Task: estimate the PBEsol ΔSCF on r2SCAN+rVV10 geometries result for a surface Al atom (bonded to 3 O, and to Cl of the adsorbate; 0.5 Å above the adsorbate-free surface's top heavy atom) beside reacted Cl2 (split into Cl (on O) and Cl (on Al)) on clean α-Al₂O₃(0001) surface (0.73 nm⁻² coverage) (remark: its lab check passed, but had no case like this; other products may be lower).
Answer: XPS chemical shift of Al 2p3/2 from the substrate component -0.79 eV

Task: estimate the RPBE ΔSCF on r2SCAN+rVV10 geometries result for a surface Al atom (bonded to 6 Ru and 2 Al, and to Hf of the adsorbate; 0.3 Å below the adsorbate-free surface's top heavy atom) beside intact adsorbed HfCl4 on bare RuAl(110) surface (1.00 nm⁻² coverage) (remark: its lab check passed, but had no case like this; at best metastable, as a reacted form is lower).
Answer: XPS chemical shift of Al 2p3/2 from the substrate component -0.42 eV

Q: What does PBEsol ΔSCF on r2SCAN+rVV10 geometries give for a surface Al atom (bonded to 4 N, and to Al of the adsorbate; 1.0 Å below the adsorbate-free surface's top heavy atom) beside reacted AlMe2Cl (split into CH3AlCl (on Al and N) and CH3 (on Al)) on bare AlN(101̄0) surface (1.08 nm⁻² coverage) (remark: its lab check passed, but had no case like this; other products may be lower)?
A: The XPS chemical shift of Al 2p3/2 from the substrate component is 0.14 eV.

Task: estimate the PBEsol ΔSCF on r2SCAN+rVV10 geometries result for an Al atom (bonded to H and 2 C, and to N of the surface) of intact adsorbed AlHMe2 on (0001) surface of β-Si₃N₄ with NH₂ and NH coverages of 6.0 and 6.0 nm⁻² (0.67 nm⁻² coverage) (remark: not checked against measurements).
Answer: core-level Al 2p3/2 binding-energy shift (relative to Al bonded to H and 2 C in gaseous AlHMe2) -3.54 eV

Q: What does PBEsol ΔSCF on r2SCAN+rVV10 geometries give for a surface Al atom (bonded to 6 Ni and 2 Al, and to O of the adsorbate; 0.2 Å above the adsorbate-free surface's top heavy atom) beside reacted MoOCl4 (split into Cl3MoO (on Al and Ni) and Cl (on Al and Ni)) on bare NiAl(110) surface (1.08 nm⁻² coverage) (remark: its lab check passed, but had no case like this; other products may be lower)?
A: The XPS chemical shift of Al 2p3/2 from the substrate component is 0.49 eV.

Task: estimate the HSE06 ΔSCF on r2SCAN+rVV10 geometries result for an Al atom (bonded to 6 O) of gaseous tris(acetylacetonato)aluminium (Al(acac)3) (molecule in vacuo) (remark: its lab check passed, but lacked some of these elements).
Answer: XPS chemical shift of Al 2p3/2 vs. Al bonded to 3 Cl in AlCl₃(g) -3.54 eV